* a 4-atom Co cluster on bare RuAl(110), lowest form found, unreacted with the surface: RPBE (remark: the same calculation in r2SCAN+rVV10 missed its lab check; a larger cell may hold a lower, longer shape) Eb = [n E_adatom/slab − E_cluster/slab − (n − 1) E_slab]/n 0.28 eV, energy cost of splitting off one atom as an isolated adatom 0.67 eV, excess energy per atom relative to the bulk metal 0.63 eV, per-atom atomisation energy of the adsorbed cluster into gas-phase atoms, leaving the clean slab 3.72 eV, dissociation energy into adsorbed 2-atom and 2-atom clusters 0.98 eV
* a 6-atom Ta cluster on monolayer MoTe2, lowest form found, unreacted with the surface: r2SCAN+rVV10 (remark: this method missed its lab check; rests on an intact structure that is metastable against reacting with the surface; the program warned about an electronic state) Eb = [n E_adatom/slab − E_cluster/slab − (n − 1) E_slab]/n 3.03 eV, energy cost of splitting off one atom as an isolated adatom 4.15 eV, dissociation energy into adsorbed 3-atom and 3-atom clusters 5.95 eV
* Mg_4/TiO2(110) (rutile, clean surface), lowest form found, unreacted with the surface: rev-vdW-DF2 (remark: the same calculation in r2SCAN+rVV10 missed its lab check; depends on the slab's thickness) Eb = [n E_adatom/slab − E_cluster/slab − (n − 1) E_slab]/n -0.21 eV, excess energy per atom relative to the bulk metal -0.59 eV, per-atom atomisation energy of the adsorbed cluster into gas-phase atoms, leaving the clean slab 1.96 eV, dissociation energy into adsorbed 2-atom and 2-atom clusters -1.02 eV
* 6-atom Nb cluster on a free-standing MoS2 monolayer with 1/16 of the top-layer S atoms removed, lowest form found, unreacted with the surface: HSE06+D3(BJ)//r2SCAN+rVV10 (remark: the same calculation in r2SCAN+rVV10 missed its lab check; each separated part has a vacancy of its own; rests on an intact structure that is metastable against reacting with the surface) Eb = [n E_adatom/slab − E_cluster/slab − (n − 1) E_slab]/n -0.88 eV, dissociation energy into adsorbed 4-atom and 2-atom clusters -0.39 eV
* a 5-atom Fe cluster on bare Si(100), with buckled dimers (p(2×2)), lowest form found, unreacted with the surface: r2SCAN+rVV10 (remark: this method missed its lab check; an atom lies within the surface; includes the cost of raising sunken adatoms to the surface; the intact adatom is only metastable; rests on an intact structure that is metastable against reacting with the surface; the flat form isn't level) Eb = [n E_adatom/slab − E_cluster/slab − (n − 1) E_slab]/n 0.38 eV
* Mg4/Al(111), lowest form found, unreacted with the surface: GGA-PBEsol (remark: the same calculation in r2SCAN+rVV10 missed its lab check) Eb = [n E_adatom/slab − E_cluster/slab − (n − 1) E_slab]/n 0.28 eV, excess energy per atom relative to the bulk metal 0.23 eV, per-atom atomisation energy of the adsorbed cluster into gas-phase atoms, leaving the clean slab 1.48 eV, dissociation energy into adsorbed 2-atom and 2-atom clusters 0.59 eV
* cluster of 4 Cu atoms on the bare RuO2(110) surface, lowest form found, unreacted with the surface: r2SCAN+rVV10 (remark: this method missed its lab check; the slab's magnetism may be an artefact) Eb = [n E_adatom/slab − E_cluster/slab − (n − 1) E_slab]/n 0.78 eV, energy cost of splitting off one atom as an isolated adatom 1.28 eV
* cluster of 4 Pd atoms on the bare ZrN(100) surface, lowest form found, unreacted with the surface: RPBE (remark: the same calculation in r2SCAN+rVV10 missed its lab check; the program warned about an electronic state; a cluster changed between flat and heaped in this method; the flat form isn't level) Eb = [n E_adatom/slab − E_cluster/slab − (n − 1) E_slab]/n 0.41 eV, energy cost of splitting off one atom as an isolated adatom 0.70 eV, per-atom atomisation energy of the adsorbed cluster into gas-phase atoms, leaving the clean slab 2.77 eV, dissociation energy into adsorbed 2-atom and 2-atom clusters 0.73 eV